germanium diphosphide (Pbam, no. 55) by r²SCAN+rVV10 → ΔEf -0.01 eV/atom
GeMgPt6 (P4/mmm, no. 123) by DFT-r2SCAN → ΔEf -0.45 eV/atom